Calculated properties

Q: What does r²SCAN give for the (021) surface of Pd3B (Pnma)?
A: The surface energy is 1.60 J/m2.

Q: What does r2SCAN+D4 give for Sb3Se2Te (P-3m1)?
A: The bulk modulus is 32 GPa.

Task: estimate the r2SCAN+rVV10 result for the (100) surface of Cd2TeSe (P-4m2).
Answer: surface energy 0.41 J/m2

Q: What does HSE give for double perovskite Ba2MgO6Te?
A: The magnetic moment is 0.00 μB/atom.

Task: estimate the r2SCAN+rVV10 result for As3SbSn2Zn2(110) surface (C2) (remark: may be polar).
Answer: surface energy 0.81 J/m2

Task: estimate the r²SCAN result for FeMnO6Y2(010) surface (P2_1/c).
Answer: surface energy 1.36 J/m2

Task: estimate the HSE06 with spin-orbit coupling where it matters, at 300 K result for CaO8Zn7 (P3m1).
Answer: density-of-states mass of the electrons in HSE06 0.27 mₑ

Task: estimate the HSE result for GeS4Sr2 (P2_1/m).
Answer: calculated band gap 3.44 eV

Task: estimate the r2SCAN+rVV10 result for CsMgSbTe3(010) surface (Cmc2_1).
Answer: ionization potential 2.79 eV

Q: What does HSE give for Cu3Ga3Se8Si (P-4) (temperature: 300)?
A: The lattice thermal conductivity along c at 300 K by the Boltzmann equation in HSE06 is 5.88 W/(m K).

Q: What does AMSET without the carriers' screening of phonons (r2SCAN's bands fitted to HSE06's, with spin-orbit coupling) give for Ge2S2Te (Cc)?
A: The mobility of holes at 600 K by AMSET is 6 cm²/(V s), the Seebeck coefficient with 10¹⁹ holes per cm³ at 600 K by AMSET is 436 μV/K, the mobility of holes at 600 K by AMSET along the second-best axis is 6 cm²/(V s), the rate at which polar phonons scatter holes in the pure crystal at 600 K is 232.0 per ps, the share of polar phonons in the pure crystal's scattering of holes at 600 K is 83 % and the conductivity with 10¹⁹ holes per cm³ at 600 K by AMSET is 8 S/cm.

Q: What does HSE give for Br2CrI4Mn2 (C2/m)?
A: The calculated band gap is 2.35 eV.